Calculations on a (11-20) film of CoPd (about 8 Å thick, with Fe for the outermost Pd) with DFT (PBEsol) yield a net spin moment of 1.5 μB per atom.
With DFT (r2SCAN), we obtain for SrNiO2 [Cmcm] a net spin moment of 0.0 μB per atom.